First-principles data

tetragonal Cu<sub>2</sub>BeGeS<sub>4</sub> [I-42m] / HSE06 / largest eigenvalue of the κ<sub>l</sub> tensor at room temperature (HSE06 + BTE) 8.83 W m-1 K-1
X2-yttrium monosilicate [C2/c], temperature: 300, grain: 1 / HSE06 / largest eigenvalue of the κ<sub>l</sub> tensor at room temperature (HSE06 + BTE) 3.96 W m-1 K-1 / directionally averaged lattice thermal conductivity κ<sub>L</sub> of the isotopically pure crystal at room temperature from the HSE06 phonon BTE 3.83 W m-1 K-1 / relative weight of the four-phonon channel in the scattering of phonons that carry heat, from HSE06-based Boltzmann transport at room temperature 6.6 % / mean free path above which phonons carry half of the heat at room temperature (Boltzmann transport, HSE06) 30.5 nm / lattice thermal conductivity κ<sub>a</sub> at room temperature (Boltzmann transport, HSE06 hybrid functional) 3.94 W m-1 K-1 / BTE-calculated LTC along the b axis at room temperature using HSE06 3.96 W m-1 K-1 [experiment: thermal conductivity = 4.4 W/(m K) (monoclinic C2/c, single crystal, 303 K, undoped)]
rhombohedral SrZrN<sub>2</sub> [R-3m] / HSE06 / largest eigenvalue of the κ<sub>l</sub> tensor at room temperature (HSE06 + BTE) 5.52 W m-1 K-1
tetragonal cupric chromite [I4<sub>1</sub>/amd], temperature: 300 / HSE06 (remark: without scattering by spins) / largest eigenvalue of the κ<sub>l</sub> tensor at room temperature (HSE06 + BTE) 7.66 W m-1 K-1 / directionally averaged lattice thermal conductivity κ<sub>L</sub> of the isotopically pure crystal at room temperature from the HSE06 phonon BTE 7.16 W m-1 K-1 / lattice thermal conductivity κ<sub>a</sub> at room temperature (Boltzmann transport, HSE06 hybrid functional) 7.66 W m-1 K-1 / BTE-calculated LTC along the b axis at room temperature using HSE06 7.66 W m-1 K-1 / lattice part of the thermal conductivity parallel to c at room temperature (Boltzmann transport theory, HSE06 hybrid DFT) 6.05 W m-1 K-1
monoclinic ordered Mg<sub>0.2</sub>Zn<sub>0.8</sub>O [Cm], temperature: 300 / HSE06 / largest eigenvalue of the κ<sub>l</sub> tensor at room temperature (HSE06 + BTE) 32.31 W m-1 K-1 / directionally averaged lattice thermal conductivity κ<sub>L</sub> of the isotopically pure crystal at room temperature from the HSE06 phonon BTE 30.22 W m-1 K-1 / relative weight of the four-phonon channel in the scattering of phonons that carry heat, from HSE06-based Boltzmann transport at room temperature 7.7 % / mean free path above which phonons carry half of the heat at room temperature (Boltzmann transport, HSE06) 192.6 nm / lattice thermal conductivity κ<sub>a</sub> at room temperature (Boltzmann transport, HSE06 hybrid functional) 25.94 W m-1 K-1 / BTE-calculated LTC along the b axis at room temperature using HSE06 32.31 W m-1 K-1
monoclinic InGa<sub>2</sub>AlO<sub>6</sub> [C2/c] / HSE06 / largest eigenvalue of the κ<sub>l</sub> tensor at room temperature (HSE06 + BTE) 15.82 W m-1 K-1
Sr2LaSbO6 [P21/c], temperature: 300 / HSE06 / largest eigenvalue of the κ<sub>l</sub> tensor at room temperature (HSE06 + BTE) 2.41 W m-1 K-1 / directionally averaged lattice thermal conductivity κ<sub>L</sub> of the isotopically pure crystal at room temperature from the HSE06 phonon BTE 2.19 W m-1 K-1 / relative weight of the four-phonon channel in the scattering of phonons that carry heat, from HSE06-based Boltzmann transport at room temperature 13.0 % / mean free path above which phonons carry half of the heat at room temperature (Boltzmann transport, HSE06) 18.8 nm / lattice thermal conductivity κ<sub>a</sub> at room temperature (Boltzmann transport, HSE06 hybrid functional) 2.18 W m-1 K-1 / BTE-calculated LTC along the b axis at room temperature using HSE06 2.12 W m-1 K-1
phenacite (beryllium orthosilicate), temperature: 300 / HSE06 / largest eigenvalue of the κ<sub>l</sub> tensor at room temperature (HSE06 + BTE) 80.77 W m-1 K-1 / directionally averaged lattice thermal conductivity κ<sub>L</sub> of the isotopically pure crystal at room temperature from the HSE06 phonon BTE 61.49 W m-1 K-1 / relative weight of the four-phonon channel in the scattering of phonons that carry heat, from HSE06-based Boltzmann transport at room temperature 2.7 % / mean free path above which phonons carry half of the heat at room temperature (Boltzmann transport, HSE06) 170.0 nm / lattice thermal conductivity κ<sub>a</sub> at room temperature (Boltzmann transport, HSE06 hybrid functional) 51.09 W m-1 K-1 / BTE-calculated LTC along the b axis at room temperature using HSE06 51.09 W m-1 K-1
orthorhombic Sr<sub>2</sub>Sc<sub>2</sub>O<sub>5</sub> [Pbam], temperature: 300 / HSE06 / largest eigenvalue of the κ<sub>l</sub> tensor at room temperature (HSE06 + BTE) 2.65 W m-1 K-1 / directionally averaged lattice thermal conductivity κ<sub>L</sub> of the isotopically pure crystal at room temperature from the HSE06 phonon BTE 2.55 W m-1 K-1 / relative weight of the four-phonon channel in the scattering of phonons that carry heat, from HSE06-based Boltzmann transport at room temperature 11.5 % / mean free path above which phonons carry half of the heat at room temperature (Boltzmann transport, HSE06) 4.8 nm / lattice thermal conductivity κ<sub>a</sub> at room temperature (Boltzmann transport, HSE06 hybrid functional) 2.65 W m-1 K-1 / BTE-calculated LTC along the b axis at room temperature using HSE06 2.35 W m-1 K-1
monoclinic Zn<sub>2</sub>SnGeN<sub>4</sub> [Pc], temperature: 300 / HSE06 / largest eigenvalue of the κ<sub>l</sub> tensor at room temperature (HSE06 + BTE) 48.28 W m-1 K-1 / directionally averaged lattice thermal conductivity κ<sub>L</sub> of the isotopically pure crystal at room temperature from the HSE06 phonon BTE 48.12 W m-1 K-1 / relative weight of the four-phonon channel in the scattering of phonons that carry heat, from HSE06-based Boltzmann transport at room temperature 3.6 % / mean free path above which phonons carry half of the heat at room temperature (Boltzmann transport, HSE06) 410.9 nm / lattice thermal conductivity κ<sub>a</sub> at room temperature (Boltzmann transport, HSE06 hybrid functional) 43.73 W m-1 K-1 / BTE-calculated LTC along the b axis at room temperature using HSE06 43.56 W m-1 K-1
MgZrN2 [I41/amd] / HSE06 / largest eigenvalue of the κ<sub>l</sub> tensor at room temperature (HSE06 + BTE) 13.56 W m-1 K-1 / increase in lattice thermal conductivity on isotopic purification at room temperature (HSE06) 2.19 %
defect chalcopyrite manganese gallium sulfide, temperature: 300 / HSE06 (remark: without scattering by spins) / largest eigenvalue of the κ<sub>l</sub> tensor at room temperature (HSE06 + BTE) 14.79 W m-1 K-1 / directionally averaged lattice thermal conductivity κ<sub>L</sub> of the isotopically pure crystal at room temperature from the HSE06 phonon BTE 11.94 W m-1 K-1 / lattice thermal conductivity κ<sub>a</sub> at room temperature (Boltzmann transport, HSE06 hybrid functional) 10.31 W m-1 K-1 / BTE-calculated LTC along the b axis at room temperature using HSE06 10.31 W m-1 K-1 / lattice part of the thermal conductivity parallel to c at room temperature (Boltzmann transport theory, HSE06 hybrid DFT) 14.79 W m-1 K-1